We ran DD-r2SCAN on the Mg(Si)-P(C) associate in 4H-CSi (on the quasi-cubic site of C and the quasi-cubic site of Si, net spin 3 μB at charge +2 and 2 μB at charge +1) (remark: the spin is unsure; such values missed their lab check) and found that its emission linewidth at 0 K for electron capture by the +2 charge state is 0.40 eV.

When the Zn(Al)-V(N) associate in wurtzite AlN (total magnetic moment 1 μB for q = -1 and 0 μB for q = -2) is calculated with HSE06 (remark: such values missed their lab check), the full width at half maximum of the emission band at 0 K for hole capture at charge -2 is 0.51 eV.